Calculated properties

Calculations on the (201) facet of Ho2Au2In (P4/mbm) with r2SCAN meta-GGA yield an E_surf of 1.08 J/m2.
With HSE06 hybrid DFT, we obtain for Tb(SeO3)Cl (Pnma) (remark: 4f moments left out) a net spin moment of 0.00 Bohr magnetons per atom.
Calculations on chalcopyrite CdSiAs2 with r2SCAN+rVV10 yield a cell volume per atom of 23.7 Å³ per atom.
With r2SCAN+rVV10, we obtain for LuCuO2 (R-3m) a formation energy of -2.60 eV per atom.
With r2SCAN+rVV10, we obtain for LiMnI3 (R-3) a formation energy of -1.00 eV per atom.
Calculations on the (10-2) facet of Nb2As4O15 (P2_1) with r2SCAN meta-GGA yield a VBM depth below vacuum of 8.67 eV.
Calculations on La3ZnO6 (Cmc21) with r2SCAN meta-GGA yield a rigidity modulus of 37 GPa and a modulus of elasticity in tension of 99 GPa.
With r2SCAN+rVV10, we obtain for MgRh2Sb (Fm-3m) a net spin moment of 0.20 Bohr magnetons per atom.